| Crystal | Symmetry | Functional | Remark | Result |
|---|---|---|---|---|
| tetragonal Na4Tl intermetallic | I4/m, tetragonal | r²SCAN | the magnetic order is undecided | net magnetic moment μ 0.05 μB/atom |
| tetragonal strontium palladium antimonide SrPd4Sb2 | P4_2/mnm, tetragonal | Meep, on r²SCAN | - | polarization extinction ratio (PER) of the wire grid at 365 nm 16.4 dB; wire-grid polarizer transmittance at 365 nm 62 % |
| MgAl2Te2S2 | R-3m | r²SCAN+rVV10 | - | net magnetic moment μ 0.00 μB/atom |
| antifluorite Mg2Ge | Fm-3m | strained cells' stresses (r²SCAN) | - | longitudinal elastic modulus (AMSET input) 122 GPa |
| scheelite-type NaReO4 | - | r²SCAN+rVV10 | - | G 19 GPa; Young's modulus 50 GPa |
| orthorhombic thulium iron boride TmFe5B2 | Immm, orthorhombic | r²SCAN | - | photon-energy span of the hyperbolic band 0.00 eV; chroma 1; L* 79.7; a* value 0.00; b* (yellowness/blueness) 0.0; lowest plasma energy Ep over electric-field directions 3.89 eV |
| PbAu3O6 | C2/m | r²SCAN | the magnetic order is undecided | net magnetic moment μ 0.08 μB/atom |
| tetragonal Ga2TeSe2 | I4_1md, tetragonal | DD-RSH-CAM with spin-orbit coupling | - | computed bandgap difference (lowest direct − fundamental, DD-RSH-CAM) 0.04 eV |